formula  method  remark  result
RuSi(110) (CsCl type, Ru/Si-terminated): cyclo[CH₂CH₂CH₂CH₂CHCH]* → cyclo[CH₂CH₂CH₂CHCHCH]* + H*  harmonic transition-state theory on RPBE//rev-vdW-DF2  -  common logarithm of the rate constant of the back reaction in s⁻¹ per site, at 300 °C and unit coverages 8.3; base-10 logarithm of the reactive sticking coefficient at 300 °C -15.9
SiFI(ads) → SiF(ads) + I(ads) on NiSi(111) with mixed Ni/Si termination  harmonic transition-state theory on r²SCAN+rVV10//rev-vdW-DF2  the same calculation in rev-vdW-DF2 missed its lab check on barriers; the saddle has no imaginary mode on a rigid slab; the surface itself rearranges; the saddle is mainly another motion than the bond's breaking  common logarithm of the rate constant of the back reaction in s⁻¹ per site, at 300 °C and unit coverages 5.2
decomposition CH₃N* → CH₂N* + H* over Si-terminated PtSi(011), indexed with b < a < c  harmonic transition-state theory on optB88-vdW//rev-vdW-DF2  the same calculation in rev-vdW-DF2 missed its lab check on barriers  common logarithm of the rate constant of the back reaction in s⁻¹ per site, at 300 °C and unit coverages 4.1
SiH₃OC(CF₃)(CHC(CF₃)(O))* → SiH₂OC(CF₃)(CHC(CF₃)(O))* + H* on Ir(111)  harmonic transition-state theory on RPBE//rev-vdW-DF2  a pose with a barely broken bond is lower; the path may rise further; it probably has a faster way to split; only an estimate, as no saddle converged  common logarithm of the rate constant of the back reaction in s⁻¹ per site, at 300 °C and unit coverages 2.3